r2SCAN meta-GGA run on Mn₆FeSnN₂ (P4/mmm) finished: net moment = 1.73 μB per atom
r2SCAN meta-GGA run on Ni₃ZnSi₅ (C2/c) finished: plasma frequency = 5.29 eV, rms Fermi velocity = 7.94 ×10⁵ m/s, resistivity times mean free path = 15.7 ×10⁻¹⁶ Ω m², lowest plasma frequency = 4.72 eV, highest plasma frequency = 5.85 eV, resistivity times mean free path along best axis = 13.4 ×10⁻¹⁶ Ω m²
r2SCAN meta-GGA run on Sc₄Ga₂O (P2₁/m) finished: permittivity at 633 nm (ε1) = -3.7, permittivity at 633 nm (ε2) = 15
r2SCAN meta-GGA run on Zr₃TaRu₄ (R3̄m) finished: interband ε2 (0.5 eV) = 56, interband ε2 (0.75 eV) = 37, interband ε2 (1 eV) = 28, interband ε2 (1.25 eV) = 26, interband ε2 (1.5 eV) = 21, interband ε2 (2 eV) = 22
r2SCAN meta-GGA run on SrIr (P6₃/mmc) finished: states at Fermi level with spin-orbit coupling = 0.27 per eV per atom
r2SCAN meta-GGA run on Mg₂AgN (Cmcm) finished: energy of formation = -0.48 eV per atom
r2SCAN meta-GGA run on CrFe₃Ir₁₂ (P4/mmm) finished: site moments (Cr) = -2.18 μB
r2SCAN+rVV10 run on La₄SbP₂Se (P2/m) finished: elastic constant (C11) = 124 GPa, elastic constant (C12) = 38.1 GPa, elastic constant (C13) = 52.2 GPa, elastic constant (C22) = 125 GPa, elastic constant (C23) = 52.8 GPa, elastic constant (C33) = 111 GPa
r2SCAN meta-GGA run on Ba₂Pd₄Al₃ (Cmce) finished: mean Bader basin volume (Ba) = 24.1 Å³, mean Bader basin volume (Pd) = 25.8 Å³, mean Bader basin volume (Al) = 12.2 Å³
r2SCAN+rVV10 run on PbAu₂Cl₈ (I422) finished: electron density of states mass = 2.3 m_e, effective density of conduction states at 300 K = 8.8e+19 per cm³, distance to the next conduction band = 0.00 eV, hole mass = 3.3 m_e, hole density of states mass = 4.4 m_e, effective density of valence states at 300 K = 2.3e+20 per cm³
r2SCAN meta-GGA run on ZrPdAg (P6₃/mmc) finished: electrons per atom (filled shells, Zr 4d) = 3.0, band centre from the Fermi level (filled shells, Zr 4d) = -2.44 eV, electrons per atom (filled shells, Pd 4d) = 9.2, band centre from the Fermi level (filled shells, Pd 4d) = -3.76 eV, electrons per atom (filled shells, Ag 4d) = 9.8, band centre from the Fermi level (filled shells, Ag 4d) = -5.12 eV
r2SCAN meta-GGA run on V2Fe5SiB2 (P4/mbm) finished: nearest neighbours (Fe–B) = 1.99 Å, nearest neighbours (Fe–Si) = 2.33 Å, nearest neighbours (V–B) = 2.38 Å